First-principles data

At the GGA-PBEsol level, SnPd2Mg4Ge (P-6m2) shows a DOS within ~0.2 eV of E_F of 0.248 states/eV per atom, an isotropic shear modulus μ (Hill approximation) of 38.15 GPa, a Hill-averaged Young's modulus of 98.89 GPa, an elastic stiffness coefficient c11 of 159.6 GPa, an elastic stiffness coefficient c12 of 93.70 GPa and an elastic stiffness coefficient c13 of 26.43 GPa.
According to LDA (VWN), Y2S (P4/nmm) has a DOS within ~0.2 eV of E_F of 0.839 states/eV per atom.